First-principles data

Q: What does LAK on r2SCAN geometries give for an O atom (bonded to 1 In, 1 Ga and 1 Zn at 1.80 to 2.10 Å) in amorphous InGaZnO4 of low density (4.75 g/cm³) (defect-free, quenched sample 2) (remark: such values missed their lab check; a learned potential made the glass)?
A: The quadrupole coupling C_Q of ¹⁷O is 3.21 MHz.